Simulation summary

cleavage of the Ge–Ge bond in GeH₂(GeH₃)-GeH₃ (Ge cluster model) by F⁻ in aqueous solution, 3 further explicit waters, etchant at 1 mol/L, direct path with no adduct
functional: r2SCAN-D4/SMD//B3LYP-D4
remark: this method missed its lab check; no saddle was found, so a constrained structure stands in for it
Gibbs energy of the first transition state relative to the separated reactants (Ge-F forms and Ge-Ge breaks, 25 °C): 145.5 kJ/mol

the aqueous cleavage of the Si-N bond of Si(NH2)3-N(CH3)SiH3 (a cluster model of SiCN) by water (helped by H3PO4), 3 further explicit waters, etchant at 1 mol/L, associative path
functional: ωB97M-V/SMD//B3LYP-D4
remark: this method missed its lab check; no saddle was found, so a constrained structure stands in for it
Gibbs energy of the first transition state relative to the separated reactants (Si-O forms, 25 °C): 2.0 kJ/mol
Gibbs energy of the ninth transition state relative to the separated reactants (Si-N breaks, 25 °C): -20.6 kJ/mol

aqueous oxidation of the Si-Si bond of Si(OSiH3)(SiH3)2-SiH3 (a cluster model of silicon under its native oxide) by HO2⁻, 3 further explicit waters, etchant at 1 mol/L, multistep oxidation
functional: r2SCAN-D4/SMD//B3LYP-D4
remark: this method missed its lab check; in ωB97M-V/SMD it lies below a neighboring minimum, so is no barrier from that side
Gibbs energy of the first transition state relative to the separated reactants (Si-O forms, 25 °C): 16.5 kJ/mol

aqueous oxidation of the Si-Si bond of SiF-Si at a corner of a ten-atom cage cut from silicon and capped with H, as on a (111) face (a cluster model of silicon) by H2O2, 3 further explicit waters, etchant at 1 mol/L, multistep oxidation
functional: LC-ωPBE-D3(BJ)/SMD//B3LYP-D4
remark: this method missed its lab check; in ωB97M-V/SMD it lies below a neighboring minimum, so is no barrier from that side
Gibbs energy of the first transition state relative to the separated reactants (Si-O forms and H transfer, 25 °C): 67.6 kJ/mol

Si–Si bond cleavage in the SiGe cluster model SiH₂(OH)-Si(SiH₃)₂GeH₃ by HF₂⁻ in aqueous solution, 3 further explicit waters, etchant at 1 mol/L, associative path
functional: LC-ωPBE-D3(BJ)/SMD//B3LYP-D4
remark: this method missed its lab check; no saddle was found, so a constrained structure stands in for it
Gibbs energy of the first transition state relative to the separated reactants (Si-O forms and 2 H transfers, 25 °C): 77.8 kJ/mol

the aqueous cleavage of the Si-C bond of Si(OH)3-CH2OH (a cluster model of a low-k film, as made or after a plasma) by water, 3 further explicit waters, in pure water, associative path
functional: DLPNO-CCSD(T)/CBS//B3LYP-D4 plus ωB97M-V/SMD solvation
remark: this method missed its lab check; in ωB97M-V/SMD it lies below a neighboring minimum, so is no barrier from that side
Gibbs energy of the first transition state relative to the separated reactants (Si-O forms and 2 H transfers, 25 °C): 94.5 kJ/mol

SiF₃–CH₃ + F⁻(aq) (Si–C cleavage, low-k OSG cluster model), no further explicit waters, etchant at 1 mol/L, associative path
functional: DLPNO-CCSD(T)/CBS//B3LYP-D4 plus ωB97M-V/SMD solvation
remark: this method missed its lab check; no saddle was found, so a constrained structure stands in for it; in ωB97M-V/SMD it lies below a neighboring minimum, so is no barrier from that side; with so few waters the separated reactants lie too high, so the etchant seems too reactive
Gibbs energy of the first transition state relative to the separated reactants (Si-F forms, 25 °C): 15.8 kJ/mol

OH⁻-mediated Si–O bond breaking with N(CH₃)₄⁺ participation in the SiO₂ model compound SiF₃-OSiH₃ in water, 3 further explicit waters, etchant at 1 mol/L, its parts already together, associative path
functional: ωB97M-V/C-PCM//B3LYP-D4
remark: this method missed its lab check; no saddle was found, so a constrained structure stands in for it; in ωB97M-V/SMD it lies below a neighboring minimum, so is no barrier from that side
Gibbs energy of the first transition state relative to the separated reactants (Si-O forms and H transfer, 25 °C): 29.5 kJ/mol

the aqueous cleavage of the Si-H bond of Si(OSiH3)(SiH3)2-H (a cluster model of silicon's native oxide) by OH⁻, 3 further explicit waters, etchant at 1 mol/L, associative path
functional: DLPNO-CCSD(T)/CBS//B3LYP-D4 plus ωB97M-V/SMD solvation
remark: this method missed its lab check; in ωB97M-V/SMD it lies below a neighboring minimum, so is no barrier from that side
Gibbs energy of the first transition state relative to the separated reactants (Si-O forms and H transfer, 25 °C): 41.7 kJ/mol

aqueous oxidation of the Si-H bond of Si(OSiH3)3-H (a cluster model of silicon's native oxide) by H2O2, 3 further explicit waters, etchant at 1 mol/L, multistep oxidation
functional: ωB97M-V/C-PCM//B3LYP-D4
remark: this method missed its lab check; in ωB97M-V/SMD it lies below a neighboring minimum, so is no barrier from that side
Gibbs energy of the first transition state relative to the separated reactants (Si-O forms and 2 H transfers, 25 °C): 87.7 kJ/mol

breaking of the Ge-O bond in a cluster model of GeO₂, GeCl₂(OH)-OGeH₃, by aqueous H₂O₂ along a pathway that preserves the latter's O-O bond, 3 further explicit waters, etchant at 1 mol/L, associative path
functional: r2SCAN-D4/SMD//B3LYP-D4
remark: this method missed its lab check; in ωB97M-V/SMD it lies below a neighboring minimum, so is no barrier from that side
Gibbs energy of the first transition state relative to the separated reactants (Ge-O forms and H transfer, 25 °C): 20.0 kJ/mol
Gibbs energy of the second transition state relative to the separated reactants (H transfer, 25 °C): 21.1 kJ/mol

the aqueous cleavage of the Si-N bond of SiF3-N(SiH3)2 (a cluster model of silicon nitride) by F⁻, 3 further explicit waters, etchant at 1 mol/L, associative path
functional: r2SCAN-D4/SMD//B3LYP-D4
remark: this method missed its lab check; no saddle was found, so a constrained structure stands in for it; in ωB97M-V/SMD it lies below a neighboring minimum, so is no barrier from that side
Gibbs energy of the first transition state relative to the separated reactants (Si-F forms, 25 °C): 29.6 kJ/mol

aqueous cleavage of the Ge-Ge bond of GeH2(GeH3)-GeH3 (a cluster model of germanium) by water (helped by F⁻), 3 further explicit waters, etchant at 1 mol/L, direct path with no adduct
functional: ωB97M-V/SMD//B3LYP-D4
remark: this method missed its lab check; no saddle was found, so a constrained structure stands in for it
Gibbs energy of the first transition state relative to the separated reactants (Ge-O forms, Ge-Ge breaks and H transfer, 25 °C): 145.4 kJ/mol

aqueous wet-etch step in which NH₃ breaks the Ge-H bond of GeH(GeH₃)₂-H (a cluster model for germanium), 3 further explicit waters, etchant at 1 mol/L, direct path with no adduct
functional: r2SCAN-D4/SMD//B3LYP-D4
remark: this method missed its lab check; no saddle was found, so a constrained structure stands in for it
Gibbs energy of the first transition state relative to the separated reactants (Ge-N forms and Ge-H breaks, 25 °C): 172.4 kJ/mol

the aqueous cleavage of the Si-Si bond of SiH2F-SiH3 (a cluster model of silicon) by OH⁻, 3 further explicit waters, etchant at 1 mol/L, associative path
functional: LC-ωPBE-D3(BJ)/SMD//B3LYP-D4
remark: this method missed its lab check; no saddle was found, so a constrained structure stands in for it; in ωB97M-V/SMD it lies below a neighboring minimum, so is no barrier from that side
Gibbs energy of the first transition state relative to the separated reactants (Si-O forms and H transfer, 25 °C): 32.8 kJ/mol

ethylenediamine-mediated hydrolysis of the Ge–Si linkage in the SiGe model compound Ge(SiH₃)(OH)₂-SiH₃ under aqueous conditions, 3 further explicit waters, etchant at 1 mol/L, associative path
functional: ωB97M-V/C-PCM//B3LYP-D4
remark: this method missed its lab check; in ωB97M-V/SMD it lies below a neighboring minimum, so is no barrier from that side
Gibbs energy of the first transition state relative to the separated reactants (Ge-O forms and H transfer, 25 °C): 31.9 kJ/mol